Simulation summary

[HISS] smithsonite (ZnCO3) in R-3c: band gap calculated with HISS = 6.86 eV, offset of the lowest direct gap above the band gap calculated with HISS = 0.98 eV
[HISS] CuAlSi2P4 in Pc: band gap calculated with HISS = 2.12 eV, offset of the lowest direct gap above the band gap calculated with HISS = 0.12 eV
[HISS] RbLi4AsI2 in P4/mmm: band gap calculated with HISS = 2.62 eV, offset of the lowest direct gap above the band gap calculated with HISS = 0.38 eV
[HISS] SrCdO2 in R-3m: band gap calculated with HISS = 3.96 eV, offset of the lowest direct gap above the band gap calculated with HISS = 0.56 eV